Computed values

formula	space group	method	heat of formation [eV atom⁻¹]
KCaH3	Pm-3m	r²SCAN+rVV10	-0.50